Simulation summary

TiPtCu4 [F-43m, No. 216], sheared by +1.5% between the [110] and [001] axes
functional: DFT (r2SCAN)
density of electronic states g(E) within roughly 0.2 eV on either side of the Fermi level: 0.373 states/eV per atom
strain energy: 0.567 meV atom⁻¹
shear stress component: 1.019 GPa

ZrTi3C4 [Pm-3m, No. 221]
functional: optB88-vdW
density of electronic states g(E) within roughly 0.2 eV on either side of the Fermi level: 0.141 states/eV per atom